Calculated properties

With HSE06 on r²SCAN geometries, we obtain for a Zn atom (bonded to 5 O; to 4 O without the defect; 2.58 Å from the defect) at interstitial H (charge -1; as a hydroxyl; nearest metals Ga at 2.6 Å, Zn at 2.6 Å, Ga at 2.7 Å, Zn at 2.7 Å and In at 3.0 Å) in a-InGaZnO4 cooled at a rate of 270 × 10¹² K/s (remark: such values missed their lab check; a learned potential made the glass; it may ionize in a larger cell; metals trap two of the electrons, and in HSE06 such forms are almost never as stable as charge +1; includes a lasting rearrangement of the glass) a nuclear quadrupole coupling constant C_Q of ⁶⁷Zn of -22.0 MHz.